* α-lead(II) oxide: HSE06+D3 net spin moment 0.0 μB/atom
* NaV3O8 (P21/m): hybrid DFT (HSE06) computed direct gap Eg^dir 3.44 eV, D_calc 3.33 g/cc, ΔE vs. competing phases 2 meV per atom
* Na2ZnPtO4 (P2/c): hybrid DFT (HSE06) computed direct gap Eg^dir 3.75 eV, computed band gap in the presence of spin-orbit coupling 3.72 eV, D_calc 7.01 g/cc, ΔE vs. competing phases -1 meV per atom
* orthorhombic InCdBr3(001) slab (Pnma, orthorhombic): DFT (r2SCAN) electron affinity at the semilocal level 3.41 eV, IE (semilocal DFT) 5.90 eV